Compound & Space group & Method & Total magnetic moment per atom [μB per atom] \\
\hline
rhombohedral K$_4$ZnP$_2$ & R$\bar{3}$m & HSEsol & 0.00 \\
AgCrOF2 & I4/mcm & r²SCAN+rVV10 & 0.00 \\